DFT results

Within RPA@r2SCAN, WCrSi4 (F222) (remark: doubtful: the cell and its end members may not have kept one structure) is found to have a mixing enthalpy with respect to Fddd CrSi2 and Fddd WSi2 of 15.75 meV/atom.